Calculated properties

B3LYP-D4/C-PCM with 12 explicit outer waters predicts that [Mn(C₂H₄O₇P₂)(H₂O)₄]²⁻(aq) (octahedral, sextet, ligand bound by 2 phosphoryl O, protonated at alcohol O; ligand, in any protonation state: 1-hydroxyethane-1,1-diphosphonate) has a ⟨r(Mn–O_phosphoryl)⟩ of 2.162 angstrom, a mean Mn–O(aqua) distance of 2.249 angstrom, a number of solute–H···OH₂ hydrogen bonds to the outer waters of 5 and a number of hydrogen bonds donated to the solute by outer-shell water molecules of 11.